Calculated properties

crystal  space group  case  method  remark  result
B19 RhMo  -  -  optPBE-vdW  -  enthalpy of formation -0.2 eV atom⁻¹
ordered Sn0.125Si0.875  Amm2  on the lattice of GeSi7  GFN1-xTB (tight binding)  -  computed electronic band gap 0.0 eV
ordered MgSi0.5Ge0.5Sb2  I-4  -  r2SCAN  -  me* 0.38 m0
HfCrAs2  P-3m1  -1% biaxial strain in the (0001) plane  r2SCAN  -  V/N 18 Å³ per atom
Y2GaScInN5  Cm  -  r²SCAN+D3(BJ)  -  V/N 15 Å³ per atom
HfZrGeS6  P3m1  -  evGW0@r²SCAN  -  computed electronic band gap 1.5 eV
InCu2LaO4  P-3m1  -  r²SCAN+rVV10  -  enthalpy of formation -1.8 eV atom⁻¹
BiTlSTe  R3m  -  PET-OMAD-S (machine-learned potential)  -  enthalpy of formation -0.3 eV atom⁻¹
InBa3O  Pm-3m  -  HSE06  without LO-TO splitting  highest Γ-point phonon frequency 150 cm⁻¹
ordered InP0.2As0.6Sb0.2  R3m  -  PBEsol  -  bulk modulus B 54 GPa
ordered HfS0.6SeTe0.4  P3m1  +4.5% biaxial strain in the (0001) plane, other dimensions held  r²SCAN+D3(BJ)  -  strain energy per atom 41.28 meV per atom; average in-plane stress (σxx + σyy)/2 (tensile > 0) 5.331 GPa
ZnLi2SiS4  Pmn21  -  r2SCAN  without LO-TO splitting  highest Γ-point phonon frequency 541 cm⁻¹
Cu2CdSnTeS3  Cm  -  PBEsol  -  bulk modulus B 67 GPa
NaCd2GaSe4  I-4  -  PBEsol  -  single-crystal elastic constant C13 38.25 GPa; single-crystal elastic constant C33 59.61 GPa; single-crystal elastic constant C44 13.48 GPa; Poisson's ratio νH in the Hill approximation 0.375; vL (polycrystal) 3.527 km s⁻¹; transverse wave speed cT in a polycrystalline solid 1.577 km s⁻¹
NiCrF6  R-3  -  PET-OMat-S (machine-learned potential)  without LO-TO splitting  highest Γ-point phonon frequency 614 cm⁻¹
Rb3KS2  P-4m2  -  SCAN+rVV10  -  V/N 37 Å³ per atom